Simulation summary

alpha-Al2O3 (R-3c), substitutional Ge on the Al site next to substitutional Mg on the Al site (Ge_Al–Mg_Al), minimum-energy configuration at every charge state by DD-r2SCAN (remark: not checked against measurements) => (0/1+) level relative to the valence band maximum 1.18 eV, pressure derivative of the (+1/0) level position above the valence-band maximum -10 meV/GPa, pressure coefficient of E_C − ε(+1/0) 60 meV/GPa
cubic Y2O3, substitutional Ca on the Y site next to substitutional Zr on the Y site (Ca_Y–Zr_Y), minimum-energy configuration at every charge state by HSEsol (remark: not checked against measurements) => (1-/0) level relative to the valence band maximum 5.47 eV, pressure derivative of the (0/-1) level position above the valence-band maximum 16 meV/GPa, pressure coefficient of E_C − ε(0/-1) 11 meV/GPa
zinc-blende ZnS, substitutional Ca on the Zn site (Ca_Zn) by DD-RSH-CAM (remark: a charge may not be stable) => (0/2+) level relative to the valence band maximum 0.14 eV, (0/2+) level's depth below the conduction band minimum 3.95 eV
ZrSiO4 (I41/amd), vacancy of Si, net spin 0 μB at charge -2 and 1 μB at charge -3, in a metastable form at charge -3 by DFT-HSE06 (remark: one charge is never the lowest (negative U)) => (3-/2-) level relative to the valence band maximum 5.78 eV, (3-/2-) level's depth below the conduction band minimum 0.68 eV
Bi3SbTe6 (R-3m), interstitial K, an ordered alloy by HSE06 + a hydrogenic model with r2SCAN's band mass (remark: a lower state may be missing; spin-orbit coupling matters here, and is left out; this method missed its lab check) => (0/1+) level relative to the valence band maximum 0.72 eV, (0/1+) level's depth below the conduction band minimum 0.00 eV
c-Si, Bi on a lattice site next to interstitial Cl (Bi_Si–Cl_i), total spin moment of 1 μB in the +1 charge state and 0 μB in the 0 charge state by DD-r2SCAN (remark: it has rearranged away from the named sites; one charge is never the lowest (negative U); the pair isn't bound at some charges) => (0/1+) level relative to the valence band maximum 0.45 eV, (0/1+) level's depth below the conduction band minimum 0.70 eV
luzonite Ga3AlAs4 (P-43m), B on As's site, an ordered alloy by r2SCAN with HSE06 band edges => (2-/1-) level relative to the valence band maximum 0.35 eV, (2-/1-) level's depth below the conduction band minimum 1.32 eV
cubic Sc2O3 (Ia-3), missing Sc atom (v_Sc), at the Sc site with 6 O neighbors (average distance 2.12 Å), spin moment 1 μB in the 0 charge state and 0 μB in the -1 charge state by DFT-HSE06 (remark: one charge is never the lowest (negative U)) => (1-/0) level relative to the valence band maximum 2.01 eV, (1-/0) level's depth below the conduction band minimum 3.69 eV